When $\mathrm{Te_{Se}}$ (site 1 of 3) in Hg$_2$Cd$_2$SSe$_3$ (space group Pm) (substituted fraction x = 1/12) is calculated with r²SCAN, the energy of substitution is 0.30 eV.
We ran vdW-DF2 on $\mathrm{Ge_{N}}$ in Lu$_2$C$_3$N$_6$ (space group R32) (substituted fraction x = 1/18) (remark: doubtful: it includes the strain energy of another functional's geometry) and found that its energy of substitution is 3.98 eV.
When $\mathrm{In_{Ge}}$ (next to 1 Ge and 3 Si) in ordered Ge$_{1.5}$Si$_{3.5}$C (space group P3m1) (substituted fraction x = 1/12) is calculated with HSE06 (remark: doubtful: it includes the strain energy of another functional's geometry), the energy of substitution is 1.65 eV.
When $\mathrm{Bi_{Sn}}$ (next to 2 Ge and 2 Sn) in ordered Si$_{0.5}$Ge$_{0.25}$Sn$_{0.25}$ (space group Pmm2) (substituted fraction x = 1/8) is calculated with MACE-MPA-0 (machine-learned potential), the energy of substitution is 0.42 eV.
We ran r²SCAN on Mo substituting for Mn in MnFe2Cd (space group P4/mmm) (1 in 8) and found that its energy of substitution is 1.05 eV.
We ran r2SCAN+rVV10 on $\mathrm{Tl_{In}}$ (site 2 of 2) in ordered Y$_3$In$_{0.75}$Al$_{0.25}$ (space group P4/mmm) (substituted fraction x = 1/6) and found that its energy of substitution is 0.37 eV.
When Si substituting for Ga (site 2 of 3) in La2NiGa8 (space group Cmmm) (1 in 24) is calculated with HSE06 (remark: doubtful: it includes the strain energy of another functional's geometry), the energy of substitution is 0.49 eV.
We ran OFR2 on $\mathrm{Nb_{Ge}}$ (site 2 of 2) in Ge-III (substituted fraction x = 1/24) (remark: doubtful: it includes the strain energy of another functional's geometry) and found that its energy of substitution is 2.27 eV.
When W substituting for Mo in HfZr2MoC4 (space group R3m) (1 in 4) is calculated with PBEsol (remark: doubtful: the cells may differ in a second way, such as a distortion that only some of them made, so their differences needn't come from the stated change), the energy of substitution is -0.09 eV.
We ran PBEsol on V substituting for Ti in ZnTiN2 (space group Pna21) (1 in 8) and found that its energy of substitution is 1.86 eV.
When $\mathrm{Sr_{Ba}}$ in GaIrBa$_2$N (space group P4/mmm) (substituted fraction x = 1/12) is calculated with LDA (remark: doubtful: it includes the strain energy of another functional's geometry), the energy of substitution is -0.06 eV.
When $\mathrm{Hg_{Na}}$ in NaHF$_2$ (space group Pnnm) (substituted fraction x = 1/8) is calculated with MACE-MPA-0+D3(BJ) (machine-learned potential), the energy of substitution is 4.58 eV.
When $\mathrm{Ge_{Ga}}$ in Al$_2$GaScN$_4$ (space group Cmmm) (substituted fraction x = 1/4) is calculated with mBEEF (remark: doubtful: it includes the strain energy of another functional's geometry), the energy of substitution is 2.52 eV.
When Al substituting for As (next to 6 Os and 3 Zr) in ZrOsAs (space group P31m) (1 in 9) is calculated with r²SCAN, the energy of substitution is -0.94 eV.
When $\mathrm{Ba_{La}}$ in ZnIrYLa (space group F$\bar{4}$3m) (substituted fraction x = 1/8) is calculated with HSE06 (remark: doubtful: it includes the strain energy of another functional's geometry), the energy of substitution is 1.61 eV.
We ran MACE-MPA-0 (machine-learned potential) on $\mathrm{Ga_{Pb}}$ in Pb$_2$K$_2$O$_3$ (space group I2$_1$3) (substituted fraction x = 1/8) and found that its energy of substitution is -0.87 eV.
We ran HSE06 on $\mathrm{Sb_{Si}}$ in Ag$_4$SiO$_4$ (space group P4$_2$/n) (substituted fraction x = 1/4) (remark: doubtful: it includes the strain energy of another functional's geometry) and found that its energy of substitution is 6.09 eV.
When $\mathrm{Mg_{Sc}}$ in Ru$_2$BiScO$_6$ (space group R3) (substituted fraction x = 1/4) is calculated with PET-OMat-S (machine-learned potential), the energy of substitution is 2.22 eV.
When $\mathrm{P_{Se}}$ (3-fold site) in Bi$_{10}$Se$_3$ (space group R$\bar{3}$m) (substituted fraction x = 1/12) is calculated with LDA (remark: doubtful: it includes the strain energy of another functional's geometry), the energy of substitution is 1.08 eV.
We ran LDA on $\mathrm{Ta_{Nb}}$ (3-fold site) in hexagonal perovskite Nb$_4$Ba$_5$O$_{15}$ (substituted fraction x = 1/4) (remark: doubtful: it includes the strain energy of another functional's geometry) and found that its energy of substitution is -0.61 eV.
When Sb substituting for Ge (site 1 of 2) in YGe2NbO8 (space group I-4m2) (1 in 6) is calculated with HSE06 (remark: doubtful: it includes the strain energy of another functional's geometry), the energy of substitution is 3.62 eV.
When $\mathrm{Si_{N}}$ (site 1 of 3) in In$_2$Sc$_3$YN$_6$ (space group C2) (substituted fraction x = 1/18) is calculated with HSE06, the energy of substitution is 5.89 eV.
When $\mathrm{Ag_{Au}}$ in Sn$_3$Cu$_4$Au (space group Pmm2) (substituted fraction x = 1/4) is calculated with r2SCAN+SOC (remark: doubtful: it includes the strain energy of another functional's geometry), the energy of substitution is 0.37 eV.
When $\mathrm{Gd_{Bi}}$ in Bi$_2$Si$_3$O$_9$ (space group P6$_3$/m) (substituted fraction x = 1/4) is calculated with SevenNet-0+D3(BJ) (machine-learned potential), the energy of substitution is -5.62 eV.
We ran HSE06 on Cr substituting for V in V2MoSi (space group P42/mmc) (1 in 16) (remark: doubtful: it includes the strain energy of another functional's geometry) and found that its energy of substitution is 1.39 eV.
When $\mathrm{S_{Te}}$ (site 1 of 4) in GaIn$_7$Te$_4$Se$_4$ (space group Pm) (substituted fraction x = 1/8) is calculated with rVV10, the energy of substitution is -0.71 eV.
We ran PBEsol on $\mathrm{Ge_{Al}}$ (site 2 of 3) in Al$_6$Fe (space group Cmcm) (substituted fraction x = 1/24) and found that its energy of substitution is 0.46 eV.
When $\mathrm{Re_{Li}}$ in ferroelectric TaLiO$_3$ (substituted fraction x = 1/8) is calculated with optB88-vdW (remark: doubtful: it includes the strain energy of another functional's geometry), the energy of substitution is 5.49 eV.
We ran r2SCAN+D3(BJ)-ATM on $\mathrm{Au_{Li}}$ in Ta$_4$SrLi$_3$O$_{12}$ (space group Im$\bar{3}$) (substituted fraction x = 1/6) and found that its energy of substitution is 5.49 eV.
We ran r2SCAN+D3(BJ) on $\mathrm{Hg_{In}}$ in AlInZnTe$_4$ (space group I$\bar{4}$) (substituted fraction x = 1/5) (remark: doubtful: it includes the strain energy of another functional's geometry) and found that its energy of substitution is 1.52 eV.
We ran TM on a gold atom occupying a tellurium lattice site in beta-GaTe (1 in every 16 substituted) (remark: doubtful: it includes the strain energy of another functional's geometry) and found that its energy of substitution is 2.01 eV.
We ran r2SCAN+rVV10 on $\mathrm{Si_{O}}$ (next to 3 Ga) in ZnGaInO$_4$ (space group R3m) (substituted fraction x = 1/28) and found that its energy of substitution is 6.95 eV.